Simulation summary

formula & space group & system & method & remark & ΔE$_{sub}$ [eV] \\
\hline
CaV$_{2}$O$_{6}$ & C2/m, monoclinic & Cd substitutional on vanadium (Cd$_{V}$), sublattice concentration 1/6 & hybrid DFT (HSE06) & doubtful: it includes the strain energy of another functional's geometry & 11.9 \\
Y$_{3}$SbO$_{7}$ & Cmcm, orthorhombic & Sc substitutional on Y (Sc$_{Y}$) (8-fold site), sublattice concentration 1/12 & MS-PBEl & doubtful: it includes the strain energy of another functional's geometry & 1.1 \\
MnAgIn2Te4 & I-42m & Re substituting for Mn, 1 in 4 & DFT (r2SCAN) & - & 3.4 \\
CuF$_{3}$ & R-3c, rhombohedral & Cd substitutional on Cu (Cd$_{Cu}$), sublattice concentration 1/8 & DFT (PBEsol) & - & -0.8 \\
Al$_{7}$P$_{3}$As$_{4}$ & P1, triclinic & S substitutional on As (S$_{As}$) (site 4 of 4), sublattice concentration 1/8 & GAM & - & 0.5 \\
YIn$_{7}$ & Fm-3m, cubic & Cd substitutional on In (Cd$_{In}$) (next to 10 In and 2 Y), sublattice concentration 1/28 & SevenNet-0 (machine-learned potential) & - & 0.1 \\
melanothallite (Cu$_{2}$OCl$_{2}$) & - & S substitutional on O (S$_{O}$), sublattice concentration 1/6 & DFT (r2SCAN) & - & 1.2 \\
NbAu2 & I4/mmm & W substituting for Nb, 1 in 9 & DFT (r2SCAN) & - & 1.3 \\
MoPd$_{12}$Sn$_{3}$ & P4/mmm, tetragonal & Ga substitutional on Sn (Ga$_{Sn}$) (site 1 of 2), sublattice concentration 1/6 & DFT (PBEsol) & - & 0.0 \\
Pb$_{3}$Sn$_{2}$HgTe$_{6}$ & Pm, monoclinic & Bi substitutional on Pb (Bi$_{Pb}$) (site 2 of 3), sublattice concentration 1/6 & DFT (r2SCAN) & - & 0.5 \\
Ba6IrPt2 & R-3 & Cu substituting for Ir, 1 in 4 & DFT (PBEsol) & - & 0.2 \\
CrPd5Te & P4/mmm & S substituting for Te, 1 in 4 & DFT (r2SCAN) & not the ground state & 0.5 \\
Ti$_{2}$Pt$_{9}$Pd & P4/mmm, tetragonal & Co substitutional on Pt (Co$_{Pt}$) (site 3 of 4), sublattice concentration 1/18 & DFT (PBEsol) & - & 0.6 \\
Pt$_{3}$Ge$_{2}$ & Cmcm, orthorhombic & As substitutional on Ge (As$_{Ge}$) (7-fold site), sublattice concentration 1/12 & r2SCAN+SOC & doubtful: it includes the strain energy of another functional's geometry & 0.5 \\
InGaS$_{2}$Se & Cm, monoclinic & As substitutional on S (As$_{S}$) (next to 1 Ga and 2 In), sublattice concentration 1/12 & hybrid DFT (HSE06) & - & 1.8 \\
SrRu2IrGa4 & R-3m & Pt substituting for Ir, 1 in 4 & DFT (PBEsol) & - & -0.5 \\
Nb$_{3}$B$_{2}$ & P4/mbm, tetragonal & Zn substitutional on Nb (Zn$_{Nb}$) (12-fold site), sublattice concentration 1/18 & r2SCAN+SOC & doubtful: it includes the strain energy of another functional's geometry & 1.0 \\
WPd$_{3}$Cu$_{2}$ & P4/mmm, tetragonal & Co substitutional on Cu (Co$_{Cu}$), sublattice concentration 1/8 & SevenNet-l3i5 (machine-learned potential) & - & 0.5 \\
anti-K2NiF4-type Ca$_{4}$Bi$_{2}$O & - & As substitutional on Bi (As$_{Bi}$), sublattice concentration 1/10 & DFT (PBEsol) & - & -0.6 \\
CaRh2GaSi & P4/nmm & Tl substituting for Ga, 1 in 6 & MACE-MPA-0 (machine-learned potential) & - & 1.5 \\
MgPtCuIn & F-43m, cubic & Ni substitutional on Cu (Ni$_{Cu}$), sublattice concentration 1/8 & r2SCAN+rVV10 & - & 0.0 \\
Rh2Al5 & P63/mmc & Si substituting for Al (next to 8 Al and 4 Rh), 1 in 20 & DFT (r2SCAN) & - & 0.9 \\
Zr$_{2}$IrNi$_{3}$Si$_{4}$ & P-4m2, tetragonal & Hf substitutional on Zr (Hf$_{Zr}$), sublattice concentration 1/8 & hybrid DFT (HSE06) & - & 0.4 \\
Ca$_{3}$Al$_{2}$P$_{4}$ & C2/c, monoclinic & Pb substitutional on Al (Pb$_{Al}$), sublattice concentration 1/8 & DFT (PBEsol) & - & 2.8 \\